Calculated properties

When rhombohedral NaLuTe2 (R-3m) is calculated with r2SCAN meta-GGA, the hole eff. mass (directional harmonic avg.) is 0.327 m₀.

When Li2ZnBr3Cl (Cm) is calculated with r2SCAN meta-GGA (remark: doubtful), the hole eff. mass (directional harmonic avg.) is 1.743 m₀.

When orthorhombic CrIn2SbO8 (Cmmm) is calculated with HSE06 hybrid DFT, the hole eff. mass (directional harmonic avg.) is 1.794 m₀ and the largest atomic spin magnetic moment is 1.080 Bohr magnetons.

When Al4SeS3Cl4 (P3m1) is calculated with r2SCAN+D3(BJ) (remark: doubtful), the hole eff. mass (directional harmonic avg.) is 1.373 m₀.

We ran r2SCAN meta-GGA on monoclinic zinc tantalate (ZnTa2O6) (C2) and found that its hole eff. mass (directional harmonic avg.) is 2.008 m₀, its Hill shear modulus is 56.99 GPa, its Hill-averaged Young's modulus is 146.9 GPa, its Γ-point frequency of the computational cell's topmost phonon branch is 887.7 cm^-1, its ν_VRH is 0.288 and its polycrystalline longitudinal sound velocity is 4.962 km s⁻¹.

We ran DFT (PBEsol) on monoclinic Ba2CdO3 (C2/c) and found that its hole eff. mass (directional harmonic avg.) is 2.187 m₀, its Hill shear modulus is 28.25 GPa, its Hill-averaged Young's modulus is 74.16 GPa, its ν_VRH is 0.313 and its polycrystalline longitudinal sound velocity is 4.011 km s⁻¹.

We ran MS-B86bl on tetragonal Cs2K2OI2 (I4/mmm) (remark: doubtful) and found that its hole eff. mass (directional harmonic avg.) is 4.930 m₀.

When monoclinic Ba2SnS3 (C2/c) is calculated with rev-vdW-DF2, the hole eff. mass (directional harmonic avg.) is 0.869 m₀.

We ran r2SCAN meta-GGA on triclinic MgCd3Zn2Se6 (P1) and found that its hole eff. mass (directional harmonic avg.) is 0.304 m₀, its Γ-point frequency of the computational cell's topmost phonon branch is 281.2 cm^-1 and its enthalpy of mixing ΔH_mix from the Cc end members Mg2ZnSe3 and Cd2ZnSe3 is 0.791 meV/atom.

We ran r2SCAN+rVV10 on orthorhombic Mg2GeZnO4 (Pmm2) and found that its hole eff. mass (directional harmonic avg.) is 0.780 m₀.

When Sr2BiTaO6 (Fm-3m) is calculated with DFT (PBEsol), the hole eff. mass (directional harmonic avg.) is 0.346 m₀.

We ran TASK on tetragonal LaLuCu2O2Se2 (P4mm) and found that its hole eff. mass (directional harmonic avg.) is 0.759 m₀.

We ran DFT-LDA on tetragonal MgAl2Se4 (P-42m) (remark: doubtful) and found that its hole eff. mass (directional harmonic avg.) is 0.836 m₀.

We ran DFT (PBEsol) on Na2MoF5 (P4/mmm) (remark: not the ground state; doubtful) and found that its hole eff. mass (directional harmonic avg.) is 2.372 m₀.

We ran optB88-vdW on BeZnS2 (P-4m2) and found that its hole eff. mass (directional harmonic avg.) is 0.455 m₀, its Hill shear modulus is 45.51 GPa, its Hill-averaged Young's modulus is 115.3 GPa, its C11 is 150.8 GPa and its C12 is 31.34 GPa.

When SrAsPN4 (Cc) is calculated with r2SCAN meta-GGA, the hole eff. mass (directional harmonic avg.) is 2.120 m₀.

We ran HISS on Hg3ZnSTe3 (Amm2) and found that its hole eff. mass (directional harmonic avg.) is 0.127 m₀.

We ran PBEsol+D3 on orthorhombic ordered In0.5Al0.5BP2 (Pmm2) (remark: doubtful) and found that its hole eff. mass (directional harmonic avg.) is 0.392 m₀.

When rhombohedral CsAlC2O6 (R-3) is calculated with r2SCAN meta-GGA (remark: doubtful), the hole eff. mass (directional harmonic avg.) is 4.188 m₀.

When monoclinic Pb3CdTe4 (C2/m) is calculated with TASK, the hole eff. mass (directional harmonic avg.) is 0.224 m₀.

When rhombohedral ordered Sn0.5Ge1.5O3 (R3) is calculated with r2SCAN+rVV10, the hole eff. mass (directional harmonic avg.) is 0.820 m₀, the Γ-point frequency of the computational cell's topmost phonon branch is 672.4 cm^-1 and the enthalpy of mixing ΔH_mix from the R-3 end members Sn2O3 and Ge2O3 is 64.39 meV/atom.

When cubic Ca3SnSe4 (Pm-3m) is calculated with r2SCAN meta-GGA, the hole eff. mass (directional harmonic avg.) is 0.033 m₀.

We ran r2SCAN meta-GGA on cubic In2MnHgF6 (Fm-3m) and found that its hole eff. mass (directional harmonic avg.) is 2.032 m₀ and its largest atomic spin magnetic moment is 2.688 Bohr magnetons.

When Zr2TaNb5O12 (P1) is calculated with DFT (PBEsol), the hole eff. mass (directional harmonic avg.) is 2.412 m₀, the Hill shear modulus is 63.18 GPa, the Hill-averaged Young's modulus is 165.3 GPa, the Γ-point frequency of the computational cell's topmost phonon branch is 763.0 cm^-1, the enthalpy of mixing ΔH_mix from the R-3 end members ZrNb3O6 and ZrTa3O6 is -1.777 meV/atom and the ν_VRH is 0.308.